Computed values

Crystal	Symmetry	Case	Functional	Remark	Specific surface energy [J/m²]
ErIrBe4	F-43m	(100)-oriented surface	r²SCAN	-	2.19
CaPd3O6	Cmmm	(001)-oriented surface	r²SCAN	may be polar	1.47
MnFe6Co2	C2/m	(401)-oriented surface	r²SCAN	-	2.38
BeHfO3	R-3c	(01-12)-oriented surface	r²SCAN	-	1.33
HfTa2ReOsB2	Amm2	(106)-oriented surface	r²SCAN	-	3.08
ZrTa2N	P4/nmm	(001)-oriented surface	r²SCAN	-	1.90
copper(I) vanadate	I-42m	(112)-oriented surface	r2SCAN+U	-	0.48
thulium borate	P-62c	(10-13)-oriented surface	r²SCAN	may be polar	1.37
Sc2OSe2	C2/m	(403) surface	r2SCAN+rVV10	-	0.65
YScTe2SeS	P1	(010)-oriented surface	r²SCAN	-	0.19
In3GaS4	Pm	(10-1)-oriented surface	r2SCAN+rVV10	perhaps lowered by a distortion	0.64
Co2BeSi	Fm-3m	(110)-oriented surface	r²SCAN	-	2.46
Mg3Al4N6	P-3m1	(0001)-oriented surface	r²SCAN	-	0.66
perovskite lanthanum tungsten nitride	-	(02-21)-oriented surface	r²SCAN	-	1.46
NaAlS2	Pbca	(012)-oriented surface	r2SCAN+rVV10	perhaps lowered by a distortion	0.72
Sc2TcNi	P4/mmm	(001)-oriented surface	r²SCAN	-	1.76